First-principles data

a Si dangling bond (backed by three O) with added S near the interface of SiO2 on Si0.75Ge0.25(110) strained to Si, 4.3 Å into the amorphous SiO2 from interface 2 by r2SCAN (remark: one site in one model; the site was built around H, so may be tight; a lower structure may be missing; not checked against measurements) -> passivation reaction energy (negative if exothermic) exchanging atoms with orthorhombic S8 (Fermi level at mid-gap of Si0.75Ge0.25) -0.91 eV, passivation reaction energy (negative if exothermic) from H2S, releasing H2 (Fermi level at mid-gap of Si0.75Ge0.25) -0.63 eV
diamond cubic Si (Fd-3m), Au on Si's site next to interstitial Cr, net spin 3 μB at charge 0 and 4 μB at charge -1 by HISS (remark: such values missed their lab check) -> Franck–Condon shift dFC in charge state 0, from the geometry of charge state -1 0.12 eV, SHR in charge state 0, from the geometry of charge state -1 7.0, ħΩ (charge 0, 0/-1 configuration coordinate) 17 meV, Franck–Condon shift dFC in charge state -1, from the geometry of charge state 0 0.11 eV, SHR in charge state -1, from the geometry of charge state 0 6.5, ħΩ (charge -1, 0/-1 configuration coordinate) 16 meV